Computed values

| Compound | Symmetry | Functional | Remark | Enthalpy of formation [eV per atom] | expt. |
|---|---|---|---|---|---|
| TcAg₂Br₆ | R-3 | HSE06 | doubtful: it includes the strain energy of another functional's geometry | -0.4 | - |
| Bi₃Sn₂Au₆Sb | Amm2 | HSE06 | - | 0.0 | - |
| TlI₃ | Pnma | r2SCAN+SOC | doubtful: it includes the strain energy of another functional's geometry | -0.5 | - |
| VMoC | P3m1 | r2SCAN+SOC | doubtful: it includes the strain energy of another functional's geometry | -0.4 | - |
| CuAu₃ | Pm-3m | SevenNet-0 (machine-learned potential) | - | 0.0 | CuAu3 (phase not stated): formation enthalpy = -0.0417 eV/atom (298 K) |
| Nb5Al | Cmmm | rev-vdW-DF2 | doubtful: it includes the strain energy of another functional's geometry | -0.1 | - |
| Pb₂SrC₃O₉ | C2 | MACE-MPA-0 (machine-learned potential) | - | -1.9 | - |
| keatite (SiO2) | P43212 | PBEsol | - | -2.8 | SiO2 (alpha quartz, P3121): formation enthalpy = -3.1471 eV/atom |
| Al₃Pt₂Sr₂ | C2/m | PET-MAD-S 1.6 (machine-learned potential) | - | -0.9 | - |
| Ni₄Pt₃ | R3m | PBEsol | - | 0.0 | - |
| Pt₅Co | P-62m | r2SCAN | - | 0.0 | - |
| Mo₆V₃Nb₃Si₄ | P1 | r2SCAN+D3(BJ) | - | -0.5 | - |
| Al₂NiRu₂ | I4mm | optB86b-vdW | doubtful: it includes the strain energy of another functional's geometry | -0.4 | - |
| CuGa₃Os₄La₂C₂ | I4mm | r2SCAN | - | -0.3 | - |
| Ga₂Ag₃ | R-3 | HSE06 | doubtful: it includes the strain energy of another functional's geometry | 0.0 | - |
| Pd₂Mo₂VTi | Imma | SevenNet-0 (machine-learned potential) | - | -0.4 | - |